First-principles data

Calculations on the etch step (*Si)3Si• + HBr(g) → (*Si)3SiBr + H(g) (the dangling bond taking Br from HBr) on H-terminated Si(111) (one H per surface Si atom) (1.15 nm² cell) with HSE06-D3(BJ)//r2SCAN+rVV10 with a ωB97M-V cluster correction (remark: not checked against measurements) yield a reactant adsorption energy (negative if bound) of -0.14 eV, a ΔE (separated reactants → separated products) of 0.10 eV, an energy change on forming the adsorbed products from the separated reactants of 0.16 eV and a desorption energy of the gas-phase product of -0.05 eV.